bare β-Ga2O3 (010) surface, surface Ga atom (bonded to 5 O; 1.8 Å below the adsorbate-free surface's top heavy atom) beside reacted SiH2Cl2 (split into SiH2 (on O) and 2 × Cl (on Ga)), areal coverage of 0.73 per square nanometer by r2SCAN ΔSCF on r2SCAN+rVV10 geometries (remark: its lab check passed, but had no case like this; the surface is metastable, as it has a lower form; other products may be lower) → ΔBE(Ga 2p3/2) vs. the substrate peak 0.72 eV, initial-state term of ΔEB(Ga 2p3/2) relative to the substrate line 0.72 eV, final-state contribution to the Ga 2p3/2 core-level shift relative to the substrate peak 0.00 eV
bare (10-10) face of GaN, surface Ga atom (bonded to 3 N, and to O of the adsorbate; level with the adsorbate-free surface's top heavy atom; Ga-N 1.87 to 1.95 Å, Ga-adsorbate O 2.16 Å) beside intact adsorbed CO2, areal coverage of 1.01 per square nanometer by r2SCAN ΔSCF on r2SCAN+rVV10 geometries (remark: its lab check passed, but had no case like this) → ΔBE(Ga 2p3/2) vs. the substrate peak 0.55 eV, initial-state term of ΔEB(Ga 2p3/2) relative to the substrate line 0.29 eV, final-state contribution to the Ga 2p3/2 core-level shift relative to the substrate peak 0.26 eV
pristine (101) facet of anatase TiO2, Ga atom (bonded to 3 C, and to O of the surface) of intact adsorbed GaMe3, areal coverage of 0.86 per square nanometer by PBEsol ΔSCF on r2SCAN+rVV10 geometries (remark: not checked against measurements) → shift in gallium 2p3/2 core-electron binding energy (ΔCEBE) from Ga bonded to 3 C in the free Ga(CH₃)₃ molecule -1.83 eV
hydroxylated monoclinic ZrO2(-111), with 4.5 bridging OH per nm², Ga atom (bonded to 3 C, and to O of the surface) of intact adsorbed GaMe3, coverage 0.75 per nm² by r2SCAN ΔSCF on r2SCAN+rVV10 geometries (remark: not checked against measurements; a bond of the surface opens) → shift in gallium 2p3/2 core-electron binding energy (ΔCEBE) from Ga bonded to 3 C in the free Ga(CH₃)₃ molecule -2.47 eV, initial-state effect on the Ga 2p3/2 CLBE shift, referenced to Ga bonded to 3 C in GaMe3 vapor -1.26 eV, gallium 2p3/2 core-level shift, final-state component, relative to Ga bonded to 3 C in gaseous trimethylgallium (TMGa) -1.21 eV
bare (110) face of In0.5Ga0.5As, surface Ga atom (bonded to 3 As, and to O of the adsorbate; 0.5 Å below the adsorbate-free surface's top heavy atom) beside intact adsorbed hexafluoroacetylacetone (enol), areal coverage of 0.69 per square nanometer by HSE06 ΔSCF on r2SCAN+rVV10 geometries (remark: its lab check passed, but had no case like this; the alloy is an ordered stand-in) → ΔBE(Ga 2p3/2) vs. the substrate peak -0.20 eV
bare (110)-oriented tungsten surface, Ga atom (in C2H6Ga; bonded to 2 C, and to 4 W of the surface) of the adsorbed product of the step GaMe3 → GaMe2* + Me*, areal coverage of 0.88 per square nanometer by r2SCAN ΔSCF on r2SCAN+rVV10 geometries (remark: not checked against measurements; the product may have lower forms) → work-function-corrected Ga 2p3/2 core-level shift relative to Ga bonded to 3 C in gaseous GaMe3 (adsorbate-free surface Φ added) -2.15 eV, initial-state part of the Ga 2p3/2 shift (relative to Ga bonded to 3 C in gaseous GaMe3, after adding the adsorbate-free surface's work function) 1.17 eV, final-state (screening) part of the Ga 2p3/2 shift (relative to Ga bonded to 3 C in gaseous GaMe3, after adding the adsorbate-free surface's work function) -3.32 eV
bare (110) face of GaAs, surface Ga atom (bonded to 3 As, and to O of the adsorbate; 0.5 Å below the adsorbate-free surface's top heavy atom) beside intact adsorbed iPrOH, areal coverage of 0.74 per square nanometer by r2SCAN ΔSCF on r2SCAN+rVV10 geometries (remark: its lab check passed, but had no case like this) → ΔBE(Ga 2p3/2) vs. the substrate peak 0.17 eV, initial-state term of ΔEB(Ga 2p3/2) relative to the substrate line -0.20 eV, final-state contribution to the Ga 2p3/2 core-level shift relative to the substrate peak 0.37 eV
Ge(100)-(2×1), with one H on each dimer atom, Ga atom (in C2H6Ga; bonded to 2 C, and to Ge of the surface) of the adsorbed product of the step Ge-H* + GaMe3 → Ge-GaMe2* + CH4, coverage 0.78 per nm² by HSE06 ΔSCF on r2SCAN+rVV10 geometries (remark: not checked against measurements; the product may have lower forms) → shift in gallium 2p3/2 core-electron binding energy (ΔCEBE) from Ga bonded to 3 C in the free Ga(CH₃)₃ molecule -1.36 eV